{"formula": "tetragonal ZrMoN", "sg": "P4/nmm", "case": "dilute solid solution of yttrium", "xc": "r²SCAN", "solution energy of Y relative to its pure element [eV]": -2.02, "solution enthalpy ΔH_sol of Y at the solid solubility limit [eV]": 0.75, "Y solute misfit volume ΔV [Å3]": 4.3}
{"formula": "rocksalt zirconium(IV) carbide", "case": "dilute solid solution of yttrium", "xc": "r²SCAN", "solution energy of Y relative to its pure element [eV]": -0.17, "solution enthalpy ΔH_sol of Y at the solid solubility limit [eV]": 0.75, "Y solute misfit volume ΔV [Å3]": 5.2}